formula & symmetry & method & electronic DOS in a window of about ±0.4 eV centered on the Fermi energy [states/eV per atom] \\
\hline
orthorhombic ScZn₂ & Cmmm & HSEsol & 0.488 \\